First-principles data

## CdZn2STeSe [No. 24]
r2SCAN+SOC results
remark: doubtful: it includes the strain energy of another functional's geometry
CdZn2STe2–CdZn2SSe2 mixing energy (C222 endmembers as reference): 11.02 meV/atom